Simulation summary

- Si at the Σ17 (530)[001] symmetric tilt grain boundary in bcc Mo, 1.15 solute atoms per nm²: PBEsol (remark: the same calculation in r2SCAN missed its lab check) strongest-binding-site segregation energy, relative to the most stable site in bulk Mo (negative if bound) -0.51 eV